| crystal | space group | method | remark | result |
|---|---|---|---|---|
| FeGa | Pm-3m | LDA | - | single-crystal elastic constant C12 181.1 GPa; single-crystal elastic constant C44 146.1 GPa; maximum local spin moment 0.639 μB; VRH Poisson's ratio 0.302; isotropic aggregate V_P 6.183 km s⁻¹; S-wave velocity of the polycrystalline material 3.296 km s⁻¹ |
| intermetallic VAu3 | Pm-3m, No. 221 | PBEsol | - | single-crystal elastic constant C12 155.3 GPa; single-crystal elastic constant C44 41.81 GPa; maximum local spin moment 2.633 μB; VRH Poisson's ratio 0.430; isotropic aggregate V_P 3.473 km s⁻¹; S-wave velocity of the polycrystalline material 1.217 km s⁻¹ |
| intermetallic CoIrAg | I4mm, No. 107 | PBEsol | - | single-crystal elastic constant C12 86.16 GPa; single-crystal elastic constant C13 159.7 GPa; single-crystal elastic constant C33 252.6 GPa; single-crystal elastic constant C44 98.95 GPa; maximum local spin moment 1.422 μB; VRH Poisson's ratio 0.307 |
| intermetallic ScNiCoIn | F-43m, No. 216 | PBEsol | - | single-crystal elastic constant C12 110.0 GPa; single-crystal elastic constant C44 85.96 GPa; maximum local spin moment 0.728 μB; VRH Poisson's ratio 0.303; isotropic aggregate V_P 5.236 km s⁻¹; S-wave velocity of the polycrystalline material 2.784 km s⁻¹ |
| intermetallic FeNi2Cu | P4/mmm, No. 123 | PBEsol | - | single-crystal elastic constant C12 88.10 GPa; single-crystal elastic constant C13 169.2 GPa; single-crystal elastic constant C33 275.9 GPa; single-crystal elastic constant C44 132.3 GPa; maximum local spin moment 2.497 μB; VRH Poisson's ratio 0.309 |
| TaRhNiMn | I-4m2 | PBEsol | not the ground state | single-crystal elastic constant C12 165.2 GPa; single-crystal elastic constant C13 187.9 GPa; single-crystal elastic constant C33 364.8 GPa; single-crystal elastic constant C44 119.8 GPa; maximum local spin moment 2.587 μB; VRH Poisson's ratio 0.319 |
| VFe3 | Pm-3m | PBEsol | doubtful | single-crystal elastic constant C12 208.9 GPa; single-crystal elastic constant C44 172.4 GPa; maximum local spin moment 1.091 μB; VRH Poisson's ratio 0.306; isotropic aggregate V_P 6.822 km s⁻¹; S-wave velocity of the polycrystalline material 3.610 km s⁻¹ |
| intermetallic FePt2Pd | P4/mmm, No. 123 | PBEsol | not the ground state | single-crystal elastic constant C12 112.7 GPa; single-crystal elastic constant C13 173.2 GPa; single-crystal elastic constant C33 320.7 GPa; single-crystal elastic constant C44 104.6 GPa; maximum local spin moment 2.980 μB; VRH Poisson's ratio 0.328 |
| intermetallic NiCo2Pd | P4mm, No. 99 | PBEsol | - | single-crystal elastic constant C12 102.0 GPa; single-crystal elastic constant C13 180.1 GPa; single-crystal elastic constant C33 302.3 GPa; single-crystal elastic constant C44 138.9 GPa; maximum local spin moment 1.788 μB; VRH Poisson's ratio 0.299 |
| intermetallic PtCo2Al | I-4m2, No. 119 | PBEsol | - | single-crystal elastic constant C12 172.2 GPa; single-crystal elastic constant C13 190.6 GPa; single-crystal elastic constant C33 276.5 GPa; single-crystal elastic constant C44 102.4 GPa; maximum local spin moment 1.521 μB; VRH Poisson's ratio 0.342 |
| intermetallic Nb2FeMn | Fm-3m, No. 225 | PBEsol | - | single-crystal elastic constant C12 163.0 GPa; single-crystal elastic constant C44 63.13 GPa; maximum local spin moment 1.019 μB; VRH Poisson's ratio 0.352; isotropic aggregate V_P 6.072 km s⁻¹; S-wave velocity of the polycrystalline material 2.905 km s⁻¹ |
| Mn2GaGe (manganese gallium germanide) | Fm-3m, No. 225 | PBEsol | - | single-crystal elastic constant C12 157.2 GPa; single-crystal elastic constant C44 68.01 GPa; maximum local spin moment 1.350 μB; VRH Poisson's ratio 0.367; isotropic aggregate V_P 5.408 km s⁻¹; S-wave velocity of the polycrystalline material 2.479 km s⁻¹ |
| MgZnSe2 (magnesium zinc selenide) | R-3m, No. 166 | WC | - | single-crystal elastic constant C12 48.38 GPa; single-crystal elastic constant C13 38.68 GPa; single-crystal elastic constant C33 129.3 GPa |
| L12 PtCo3 | - | PBEsol | - | single-crystal elastic constant C12 192.7 GPa; single-crystal elastic constant C44 164.7 GPa; maximum local spin moment 1.770 μB; VRH Poisson's ratio 0.293; isotropic aggregate V_P 5.429 km s⁻¹; S-wave velocity of the polycrystalline material 2.938 km s⁻¹ |
| intermetallic ZrIrCoAl | F-43m, No. 216 | PBEsol | - | single-crystal elastic constant C12 162.2 GPa; single-crystal elastic constant C44 95.50 GPa; maximum local spin moment 0.944 μB; VRH Poisson's ratio 0.330; isotropic aggregate V_P 5.375 km s⁻¹; S-wave velocity of the polycrystalline material 2.710 km s⁻¹ |
| Co3Zn | P-6m2 | PBEsol | - | single-crystal elastic constant C12 198.8 GPa; single-crystal elastic constant C13 106.1 GPa; single-crystal elastic constant C33 360.5 GPa; single-crystal elastic constant C44 87.93 GPa; maximum local spin moment 1.542 μB; VRH Poisson's ratio 0.333 |